Simulation summary

The (100) surface of Sr2Pd2Ge (space group Fdd2) (ending in half a plane of Ge over SrPd, SrPd, Ge and SrPd) was studied in DFT (r2SCAN), where its surface relaxation Δz of the outer Ge atoms (relative to the slab center, outward positive) equals -0.43 Å.
The (10-11) surface of Sr3Au2 (space group R-3) (ending in Au over Sr) was studied in DFT (r2SCAN), where its surface relaxation Δz of the outer Au atoms (relative to the slab center, outward positive) equals -0.25 Å.